At the r2SCAN+rVV10 level, ZnGa2Te2Se2 (P1) shows a zz component of the Zn electric-field-gradient tensor in its principal axis system of 0.58 ×10²¹ V/m², a (V_xx − V_yy)/V_zz at the Zn site of 0.54, a modulus of the zinc nuclear quadrupole coupling e²Qq/h of 1.70 MHz and a highest NQR transition frequency for Zn of 0.485 MHz. At the r2SCAN level, BaCu2Ga2 (C2/c) shows an ε_2^inter(3 eV) of 11 and an ε_2^inter(5 eV) of 5.6. According to r2SCAN+rVV10, Ta3MoS8 (Cm) has a magnetization M of 0.0 μB per atom. At the r2SCAN+U shifted to the HSE06 gap level, zinc chromite (Fd-3m) shows an optical absorption edge at 10 μm⁻¹ (direct transitions only) of 5.21 eV, a direct optical absorption coefficient α at λ = 589 nm of 0.00 per μm and an ideal solar cell efficiency η (thickness L = 0.5 μm, direct absorption) of 0.0 %.